In2O [Pn-3m] / DFT-PBE / average nearest-neighbor distance: 2.217 angstrom / lattice constant a: 5.120 angstrom / average distance from the In site to its 2 nearest neighbors: 2.217 angstrom